1. In2Ga3BAs6 [Pm]: DFT (LDA) (remark: doubtful: the cell and its end members may not have kept one structure) formation energy referenced to the Pm phases of In5BAs6 and Ga5BAs6 15.25 meV/atom